Simulation summary

Q: What does r²SCAN give for Ru₃AuAl₄ [P4/mmm]?
A: The G-modulus is 102 GPa and the Young's modulus is 260 GPa.

Task: estimate the HSE result for Pr₂Mo₃O₁₂ [C2/c] (remark: 4f levels left out).
Answer: calculated electronic band gap 5.17 eV

Task: estimate the r²SCAN result for a (112)-oriented surface of Sc₂PdAl₈ [P4/mmm].
Answer: WF 4.30 eV

Task: estimate the r²SCAN result for a (001)-oriented surface of Ti₄NbIn₃ [I4/mmm].
Answer: γ_surf 1.69 J m-2

Q: What does QSGW with the vertex give for MgZn₇O₈ [P3m1]?
A: The QP energy gap at the vertex-corrected QSGW level is 4.62 eV.

Q: What does r2SCAN+rVV10 give for MgHg4S5 [I-4m2]?
A: The G-modulus is 14 GPa and the Young's modulus is 40 GPa.

Q: What does the study of doping limits (r2SCAN+rVV10, against HSE06's band edges) give for CuAu-ordered InAlAs₂ [P4̄m2]?
A: The EC − EF at the n-type doping limit is -0.37 eV and the Fermi-level limit for hole doping, measured upward from the top of the valence band is -0.40 eV.

Task: estimate the RPBE result for a (0001)-oriented surface of Co₃GaGe₂ [P6/mmm].
Answer: RPBE adsorption energy of H -0.508 eV, *CO adsorption energy ΔE from RPBE -1.54 eV and RPBE adsorption energy of H relative to that of CO 1.03 eV

Q: What does HSE give for BaAl₂O₄ [P2₁2₁2₁]?
A: The calculated smallest valence-to-conduction band separation at the same k-point is 5.87 eV.
Experimentally, BaAl2O4 (P63) has a band gap of 5.8 eV (approximate).

Q: What does r2SCAN+rVV10 give for Ca₃Al₂As₄ [C2/c] (elements: metals)?
A: The minimum site-exchange energy of two unlike atoms is 2.82 eV.

Q: What does r2SCAN+rVV10 give for a neutral Te vacancy in K6MnTe4 [P63mc]?
A: The M_tot(with vacancy) − M_tot(pristine) is 0.00 μB.

Task: estimate the r²SCAN result for the (010) surface of Th3Si2S [Immm].
Answer: γ_surf 0.95 J m-2

Task: estimate the r²SCAN result for Rh3Si4 [Pnma].
Answer: average volume per atom 14.2 A^3/atom

Task: estimate the r²SCAN result for DyAu2Si2 [I4/mmm].
Answer: density ρ 11.13 g/cm^3, decomposition energy (negative if stable) 7 meV per atom and Fermi-level density of states 0.23 per eV per atom

Task: estimate the r²SCAN result for a (100)-oriented surface of Sc₂W₃Si₄ [Pnma].
Answer: WF 3.78 eV

Task: estimate the r²SCAN result for HfNi6Si4 [P-6m2].
Answer: net magnetization 0.00 μ_B/atom

Task: estimate the r²SCAN result for Ba₃SrSb₂O₉ [P1̄].
Answer: minimum site-exchange energy of two unlike atoms 1.20 eV

Task: estimate the r2SCAN+rVV10 result for K₂ZnSnTe₄ [I4̄2m].
Answer: formation energy per atom -0.77 eV atom⁻¹

Q: What does r2SCAN+rVV10 give for a (100)-oriented surface of BeZnSi₂As₄ [I4̄]?
A: The γ_surf is 1.05 J m-2.

Q: What does r²SCAN give for a (211)-oriented surface of Mn₃Fe₁₃ [Amm2]?
A: The γ_surf is 2.40 J m-2.

Task: estimate the r²SCAN result for Ni₃Cu [Pm3̄m].
Answer: G-modulus 88 GPa and Young's modulus 231 GPa

Task: estimate the r²SCAN result for interstitial He in Y₃Ir₂Si₃ [Cmcm] (remark: in a cell of 32 atoms).
Answer: binding energy of an extra helium atom to the host lattice -1.20 eV and effective volume of one added helium atom 3.1 Å3

Task: estimate the r²SCAN result for NeY₄Hf₄N₇ [R3m] (spin-restricted).
Answer: density ρ 9.11 g/cm^3, E_coh per atom 6.12 eV atom⁻¹ and Fermi-level density of states 0.203 per eV per atom

Task: estimate the r²SCAN result for the (0001) surface of Ba5Nb4O15 [P-3m1].
Answer: E_ads(H₂O) on a metal or metalloid ion -0.81 eV, E_ads(CO) on a metal or metalloid ion -0.26 eV and cation-site adsorption energy of CO relative to that of H₂O 0.55 eV

Task: estimate the r²SCAN result for Zr₂Al₄C₅ [R3̄m].
Answer: formation energy per atom -0.50 eV atom⁻¹

Task: estimate the r²SCAN result for Zn₂GeSiN₄ [P2₁].
Answer: density ρ 5.51 g/cm^3, decomposition energy (negative if stable) 6 meV per atom and E_coh per atom 4.46 eV atom⁻¹

Q: What does r2SCAN+U+rVV10 (on a learned potential's structures, which DFT didn't relax again where its forces were small, with any size correction from that potential's own relaxations) give for NiFe₂O₄ [P4₁22] (ion: O, by: vacancy, directions: 1) (remark: here with no correction for the supercell's size)?
A: The migration energy for vacancy-mediated O diffusion along the most favorable pathway is 0.92 eV.

Q: What does r²SCAN give for a (110)-oriented surface of RbNbSBr₄ [P4/n] (remark: may be polar)?
A: The γ_surf is 0.22 J m-2.

Q: What does r2SCAN+U give for Rb3FeO3 [C2/m]?
A: The average volume per atom is 20.2 A^3/atom.

Q: What does GGA-PBEsol give for Nb₆RuPd [Pm3̄]?
A: The net magnetization is 0.00 μ_B/atom.

Task: estimate the r²SCAN result for TaFe4Ir [P3m1].
Answer: maximum local magnetic moment 3.07 μB, saturation magnetization 1.50 T, magnitude of the spin polarisation P at the Fermi energy 19 % and lowest energy among non-FM spin configurations, referenced to FM 95 meV per magnetic atom

Q: What does HSE give for NiGe64 [R-3m]?
A: The calculated electronic band gap is 0.49 eV.